Within WC, SnSi2Ge3(11-20) (space group P3m1) (H-capped slab of thickness 4.1 Å) is found to have a CBM depth below vacuum of 2.9 eV.